Calculated properties

1. Si(001)-2×1 without spectator adsorbates, band of the Si-Cl stretch of Cl bonded to Si (mixed with the motion of the slab's own bonds; one mode per cell) at the reacting site before the step Cl* + H* → HCl(g) (at neighbouring atoms of two dimers in one row (Si-Cl and Sn-H)), 2.4 nm² cell: DFT-PBEsol (remark: not checked against measurements; rough, from few k-points) in-plane IR intensity per cell (x + y) 19 km/mol
2. Q³ α-cristobalite SiO2(101) surface (4.9 SiOH nm⁻²), band of the umbrella of CH3 bonded to O (3 modes per cell) at the reacting site after the step O-H* + Hf(OMe)4 → O-Hf(OMe)3* + MeOH, 1.6 nm² cell: r²SCAN+rVV10 (remark: not checked against measurements; the product may have lower forms) out-of-plane IR intensity per cell 1.2 km/mol
3. β-phase Si3N4 (0001) surface with areal densities of 6.0 NH2/nm² and 6.0 NH/nm², band of the antisymmetric Si-N stretch of NH bonded to two Si (one mode per cell) at the reacting site before the step N-H* + Hf(NEtMe)4 → N-Hf(NEtMe)3* + HNEtMe, 1.5 nm² cell: rev-vdW-DF2 (remark: not checked against measurements; less sure, as it couples to atoms that were held) out-of-plane IR intensity per cell 2.5 km/mol
4. dimerized Ge(100)-(2×1) slab with one Ge–OH and one Ge–H bond per dimer (all Ge–OH on the same side of the row), band of the scissor of CH2 bonded to C and N (mixed with the antisymmetric deformation of CH3 bonded to C; antisymmetric deformation of CH3 bonded to N; 3 modes per cell) at the reacting site after the step O-H* + Hf(NEtMe)4 → O-Hf(NEtMe)3* + HNEtMe, 1.3 nm² cell: DFT-PBEsol (remark: not checked against measurements; the product may have lower forms) out-of-plane IR intensity per cell 0.6 km/mol
5. H-covered 3C-SiC(001)-2×1, band of the bend of SiH bonded to two C and Si (the higher in wavenumber of 2 such; 3 modes per cell) at the reacting site before the step CH3(g) + H* → CH4(g) (at a surface Si atom), 1.5 nm² cell: r²SCAN+rVV10 (remark: not checked against measurements; less sure, as it couples to atoms that were held) out-of-plane IR intensity per cell 0.6 km/mol
6. clean Ru(0001) surface, band of the C-C stretch of CH bonded to two C and Ru (the 2nd highest in wavenumber of 4 such; one mode per cell) at the reacting site after the step aniline → NHPh* + H* (aniline dissociates at a bond to H), 1.0 nm² cell: rev-vdW-DF2 (remark: not checked against measurements; the product may have lower forms) out-of-plane IR intensity per cell 0.4 km/mol